TaWCN (Cm), +1.5% uniaxial strain along [010]; SevenNet-0 (machine-learned potential); energy relative to the unstrained cell 2.624 meV/atom; uniaxial stress, positive in tension 5.065 GPa
HgCuAgI$_{4}$ (P222), (100)-plane biaxial strain: +2.4%; SevenNet-l3i5 (machine-learned potential); energy relative to the unstrained cell 1.861 meV/atom; mean in-plane stress, positive in tension 0.328 GPa
CoPdGeSi (Pm); PBEsol; density of states within about 0.2 eV of the Fermi level 0.318 states/eV per atom
GeHf$_{5}$N$_{8}$ (I$\bar{4}$), +2% (001) biaxial strain, out-of-plane dimension fixed; PBE; energy relative to the unstrained cell 8.367 meV/atom; mean in-plane stress, positive in tension 5.250 GPa
Bi$_{2}$AsSb$_{3}$Se$_{4}$Te$_{5}$, two-dimensional (2D) nanosheet, uniaxial ε = +2.4% along the shortest lattice translation; LDA (remark: doubtful); electron affinity 4.83 eV
CoPtGeSi (Pmn2$_{1}$); r2SCAN (remark: doubtful: it includes the strain energy of another functional's geometry); energy of formation -0.41 eV per atom
2H-SnS$_{2}$ (P$\bar{3}$m1), +1% uniaxial deformation along [1$\bar{1}$00]; LDA; calculated band gap 0.97 eV [measured: unstrained SnS2 (hexagonal, P-3m1): band gap 2.22 eV (300 K)]
ZrHfS$_{2}$Se$_{2}$ (P3m1), (0001)-plane biaxial strain: -1.2%; LDA; energy relative to the unstrained cell 3.356 meV/atom; mean in-plane stress, positive in tension -2.058 GPa
CuInO (P2/c); PBEsol; energy of formation -0.46 eV per atom
BiLa$_{2}$MgO$_{6}$ (R$\bar{3}$), at a pressure of 4 GPa; PBEsol; density of states within about 0.2 eV of the Fermi level 0.438 states/eV per atom
VGaAs$_{2}$I$_{2}$ (Cm); vdW-DF-cx; density of states within about 0.2 eV of the Fermi level 0.467 states/eV per atom; spin polarisation near the Fermi level 32.32 %; largest spin moment on one atom 0.756 μB
3C-SiC (F-43m); r2SCAN; hole mass (harmonic mean over directions) 0.477 m_e [measured: hole mass 0.45 m_e (3C)]
Sn$_{2}$CO$_{6}$ (C222); HSE06; calculated band gap 3.27 eV
HfZrTi2O8 (C222), +3% biaxial strain in the (001) plane; PBE; energy relative to the unstrained cell 13.41 meV/atom; mean in-plane stress, positive in tension 5.627 GPa
MgPbO2, sheet, +3% biaxial strain in its plane; PBEsol; mean distance to the nearest neighbour 2.127 Å; height between the outermost atoms 1.446 Å; shortest distance from O to its first shell of neighbours 2.058 Å; longest distance from O to its first shell of neighbours 2.058 Å
Os$_{2}$ReYSi$_{2}$ (Cmmm), at a pressure of 1.5 GPa; PBE; lattice constant a 5.557 Å; lattice constant b 9.231 Å; lattice constant c 3.836 Å; density 12.01 g/cm³; mean distance to the nearest neighbour 2.568 Å; shortest distance from Os to its first shell of neighbours 2.473 Å